Calculated properties

Q: What does harmonic transition-state theory on r²SCAN+rVV10//rev-vdW-DF2 give for IrH(PF<sub>3</sub>)<sub>4</sub>* → IrH(PF<sub>3</sub>)<sub>3</sub>* + PF<sub>3</sub>* on Al/Ir-terminated IrAl(110) (remark: the same calculation in rev-vdW-DF2 missed its lab check on barriers; a lower path, on which other bonds change too, may exist)?
A: The log10 of the rate constant of the forward reaction in s⁻¹ at 200 °C is 4.6, the log10 of the rate constant of the forward reaction in s⁻¹ at 300 °C is 5.9, the log10 of the rate constant of the forward reaction in s⁻¹ at 400 °C is 6.8, the log10 of the reverse reaction rate per site in s⁻¹ at unit coverages and 300 °C is -26.8 and the log₁₀ of the surface reaction probability per collision from the gas phase at 300 °C is -6.1.

Q: What does ωB97M-V//ωB97X-D3(BJ) give for dissociative electron attachment to gas-phase In(SiCl<sub>3</sub>)Cl<sub>2</sub> forming SiCl<sub>3</sub>⁻ and InCl<sub>2</sub> (remark: not checked against measurements)?
A: The 0 K thermochemical threshold energy is -0.45 eV.

Task: estimate the DFT (PBEsol) result for W on Au's site next to a vacancy of Au in Au (Fm-3m) (in the lowest form on its migration path) (remark: this method missed its lab check).
Answer: algebraically smallest eigenvalue of P<sub>ij</sub>, the elastic dipole tensor (positive if the crystal expands) -9.3 eV, intermediate principal elastic dipole component (sign convention: positive = expansive) -8.9 eV and highest principal component of the elastic dipole tensor, P<sub>max</sub> (positive for expansion of the host) -8.9 eV

Q: What does scalar-relativistic LDA give for an isolated pair of neutral Br and Au atoms (lowest electronic state found, relative to the separate atoms) (remark: not checked against measurements)?
A: The V(r = 0.8 Å) is 593.9 eV, the V(r = 0.9 Å) is 362.5 eV, the V(r = 1 Å) is 222.2 eV, the V(r = 1.1 Å) is 137.1 eV, the V(r = 1.2 Å) is 85.02 eV and the V(r = 1.3 Å) is 52.54 eV.

Task: estimate the DFT (PBEsol) result for tetragonal P42/nmc ZrO<sub>2</sub> with Al substituting 6.25% of the cation sites and charge-compensating vacancies on 1.56% of the O sites (Zr<sub>30</sub>Al<sub>2</sub>O<sub>63</sub> SQS supercell, one configuration, matched to the polar phase's (111) plane at +1% biaxial strain, own lowest-energy orientation) (remark: not checked against measurements; the tetragonal cell is distorted, and is tetragonal only on average).
Answer: calculated band-gap energy (counting any defect levels) 3.9 eV

Task: estimate the RPBE//rev-vdW-DF2 result for the reaction Co(tmeda)Cl* → Co(tmeda)* + Cl* on Al/Co-terminated CoAl(110) (tmeda: tetramethylethylenediamine) (remark: may include the slab's own magnetism; the program warned about an electronic state).
Answer: activation energy from the adsorbed reactant 0.00 eV

Task: estimate the ωB97M-V//ωB97X-D3(BJ) result for gaseous GeI3 (name: triiodogermyl radical) (remark: not checked against measurements; probably a little low, as the bonds to iodine come out too short).
Answer: electron affinity (vertical) 3.00 eV and vertical detachment energy (VDE) of the anion 4.08 eV

Task: estimate the PBE0-D3(BJ)//ωB97X-D3(BJ) result for the gas-phase dissociative electron attachment e⁻ + n-C4H10 → nBu⁻ + H (parent molecule: butane) (remark: not checked against measurements).
Answer: 0 K thermochemical threshold energy 4.30 eV